DFT results

Q: What does r²SCAN+rVV10 give for XeF2 adsorbed on Si(111), with one H on each top Si atom (coverage 0.87 per nm², reacted: split into Xe (unbound), F (on Si) and HF (with H from the surface, unbound), 2 Xe-F bonds opened) (remark: not checked against measurements; other products may be lower)?
A: The adsorption energy of the reacted state relative to the gas-phase molecule (negative if exothermic) is -5.58 eV.

Q: What does HSE06-D3//r²SCAN+rVV10 give for HCOOH adsorbed on amorphous SiO2 with 4.1 Si-CH3 per nm² (coverage 0.69 per nm², reacted: C2H5O2 (with CH3 from the surface, on Si)) (remark: not checked against measurements; one small patch, and a learned potential made the glass; other products may be lower)?
A: The adsorption energy of the reacted state relative to the gas-phase molecule (negative if exothermic) is -1.19 eV.

Q: What does r²SCAN+rVV10 give for NO on bare, buckled-dimer Si0.5Ge0.5(100) with p(2×2) periodicity (coverage 0.82 per nm², reacted: split into N (on Ge and Si) and O (on Ge and Si), 1 N-O bond opened) (remark: this method missed its lab check; one random arrangement of the alloy; other products may be lower)?
A: The adsorption energy of the reacted state relative to the gas-phase molecule (negative if exothermic) is -4.39 eV.

Q: What does ωB97M-V//r²SCAN+rVV10 give for hexafluorobutadiene adsorbed on hydroxylated monoclinic HfO2(-111), with 2.3 terminal OH, 2.3 bridging OH and 2.3 H2O per nm² (coverage 0.76 per nm², reacted: split into F (on Hf) and C4F5 (on O), 1 C-F bond opened) (remark: not checked against measurements; other products may be lower)?
A: The adsorption energy of the reacted state relative to the gas-phase molecule (negative if exothermic) is -2.41 eV.

Task: estimate the RPBE-D3//r²SCAN+rVV10 result for 2,2,6,6-tetramethyl-3,5-heptanedione (enol) adsorbed on hydroxylated monoclinic ZrO2(-111), with 4.5 bridging OH per nm² (coverage 0.56 per nm², reacted: split into C11H19O2 (on Zr) and H (on O), 1 O-H bond opened) (remark: not checked against measurements; other products may be lower).
Answer: adsorption energy of the reacted state relative to the gas-phase molecule (negative if exothermic) -1.59 eV

Q: What does r²SCAN+rVV10 give for F2 on H-precovered Ru(0001) at one monolayer, H in fcc hollows (coverage 0.99 per nm², reacted: split into HF (with H from the surface, unbound) and F (on Ru), 1 F-F bond opened) (remark: not checked against measurements)?
A: The adsorption energy of the reacted state relative to the gas-phase molecule (negative if exothermic) is -5.59 eV.

Task: estimate the RPBE result for Cl2 adsorbed on bare θ-TaN(0001), ending in Ta (coverage 1.12 per nm², reacted: split into 2 × Cl (on Ta), 1 Cl-Cl bond opened) (remark: the same calculation in r2SCAN+rVV10 missed its lab check; the surface is metastable, as it has a lower form).
Answer: adsorption energy of the reacted state relative to the gas-phase molecule (negative if exothermic) -6.21 eV

Q: What does r²SCAN+rVV10 give for SiHCl3 adsorbate on a hydroxylated Y2O3(111) surface (bixbyite structure) with a bridging OH coverage of 3.1 per nm² (coverage 0.52 per nm², reacted: split into SiHCl2 (on O) and Cl (on Y), 1 Si-Cl bond opened) (remark: not checked against measurements; other products may be lower)?
A: The adsorption energy of the reacted state relative to the gas-phase molecule (negative if exothermic) is -3.52 eV.

Q: What does r²SCAN+rVV10 give for H2O2 adsorbed on TiN(111) with a full monolayer of NH at the next N lattice sites (coverage 1.08 per nm², reacted: split into O (on Ti) and OH2 (unbound), 1 O-O and 1 O-H bonds opened and 1 O-H bond formed) (remark: not checked against measurements; an idealized termination; other products may be lower)?
A: The adsorption energy of the reacted state relative to the gas-phase molecule (negative if exothermic) is -4.15 eV.

Task: estimate the RPBE-D3//r²SCAN+rVV10 result for HCl on pristine rutile-type SnO2(110) (coverage 0.78 per nm², reacted: split into Cl (on Sn) and H (on O), 1 Cl-H bond opened) (remark: not checked against measurements; depends on the slab's thickness).
Answer: adsorption energy of the reacted state relative to the gas-phase molecule (negative if exothermic) -2.02 eV

Task: estimate the RPBE result for H2 adsorbed on bare Mo(110) (coverage 0.89 per nm², reacted: split into 2 × H (on Mo), 1 H-H bond opened) (remark: the same calculation in r2SCAN+rVV10 missed its lab check; other products may be lower).
Answer: adsorption energy of the reacted state relative to the gas-phase molecule (negative if exothermic) -0.98 eV

Task: estimate the r²SCAN+rVV10 result for H2 adsorbed on bare W(110) (coverage 0.88 per nm², reacted: split into 2 × H (on W), 1 H-H bond opened) (remark: this method missed its lab check; other products may be lower).
Answer: adsorption energy of the reacted state relative to the gas-phase molecule (negative if exothermic) -1.66 eV

Task: estimate the HSE06-D3//r²SCAN+rVV10 result for SnCl4 on bare alpha-Al2O3(0001) (coverage 0.73 per nm², reacted: split into SnCl3 (on Al and O) and Cl (on Al), 1 Sn-Cl bond opened) (remark: not checked against measurements; other products may be lower).
Answer: adsorption energy of the reacted state relative to the gas-phase molecule (negative if exothermic) -4.24 eV

Q: What does rev-vdW-DF2//r²SCAN+rVV10 give for O3 adsorbate on a bare germanium (100) substrate, p(2×2) buckled-dimer surface (coverage 0.78 per nm², reacted: split into O (on Ge) and O2 (on Ge), 1 O-O bond opened) (remark: the same calculation in r2SCAN+rVV10 missed its lab check; other products may be lower)?
A: The adsorption energy of the reacted state relative to the gas-phase molecule (negative if exothermic) is -5.81 eV.

Q: What does vdW-DF2 give for AlMeCl2 adsorbed on Ir(111), with a quarter layer of O in fcc hollows (2×2) (coverage 0.98 per nm², reacted: split into AlCl2 (on Ir and O) and CH3 (on O), 1 Al-C bond opened) (remark: not checked against measurements; counts from the monomer, though the vapour can be largely dimers; other products may be lower)?
A: The adsorption energy of the reacted state relative to the gas-phase molecule (negative if exothermic) is -2.05 eV.

Task: estimate the r²SCAN+rVV10 result for SiCl4 on pristine rutile-type TiO2(110) (coverage 0.87 per nm², reacted: split into SiCl3 (on O and Ti) and Cl (on Ti), 1 Si-Cl bond opened) (remark: not checked against measurements; depends on the slab's thickness; other products may be lower).
Answer: adsorption energy of the reacted state relative to the gas-phase molecule (negative if exothermic) -2.05 eV